Calculated properties

DFT (PBEsol) gives the (001) surface of PdAu4Ag4 [I4/mmm] (4.0 Å film) a vacuum work function of 5.0 eV. DFT (PBEsol) predicts that B2 Ta1 [I4₁/amd, #141] has a calculated E_gap of 0.0 eV. When B2 Ta1 (phase not stated) is measured, the band gap is 0 eV (metallic, no gap). optB86b-vdW predicts that Mg2 Pt9 Ru1 [P4/mmm, #123] has a D(E) averaged from about 0.4 eV below to about 0.4 eV above E_F of 0.978 states/eV per atom. hybrid DFT (HSE06) gives Co1 Ir1 Ti4 [P4/mmm, #123] a net spin moment of 0.1 μB per atom. hybrid DFT (HSE06) gives a Cl substitutional on Te (Cl_{Te}) (site 4 of 4) in Ge4 Sb2 Te7 [R3̄m, #166] (1/28 substitution) (remark: doubtful: it includes the strain energy of another functional's geometry) an energy of substitution of 0.1 eV. DFT (r2SCAN) gives a neutral native In interstitial (Inᵢ) in Al5 As5 In1 P1 [P1, #1] (36-atom simulation cell) a maximum host-atom displacement of 0.285 Å. r²SCAN+D3(BJ) gives a two-dimensional (2D) nanosheet of Hf2 Se10 Sn2 Ta1 [C2/m, #12] (number of layers: 2) (remark: doubtful: the cells may differ in a second way, such as a distortion that only some of them made, so their differences needn't come from the stated change) a D(E) averaged from about 0.2 eV below to about 0.2 eV above E_F of 0.114 states/eV per atom. DFT (r2SCAN) predicts that the (001) facet of Al (t_film = 6.0 Å) has a D(E) averaged from about 0.2 eV below to about 0.2 eV above E_F of 0.409 states/eV per atom.